DFT results

CsYbCoO3 (Cmcm, no. 63) was studied in HSE06 hybrid DFT, where its magnitude of the largest Co magnetic moment within atomic spheres equals 2.42 Bohr magnetons and its magnitude of the largest Yb magnetic moment within atomic spheres equals 0.97 Bohr magnetons.
Within HSE06 hybrid DFT, Cs2CdNiF6 (Fm-3m) is found to have a magnitude of the largest Ni magnetic moment within atomic spheres of 1.77 Bohr magnetons.
CrNbO4 (I-4m2, no. 119) was studied in HSE06 hybrid DFT, where its magnitude of the largest Cr magnetic moment within atomic spheres equals 2.47 Bohr magnetons.
Within HSE06 hybrid DFT, Fr4RbHg3F12 (Im-3m, no. 229) is found to have a magnitude of the largest Hg magnetic moment within atomic spheres of 0.12 Bohr magnetons.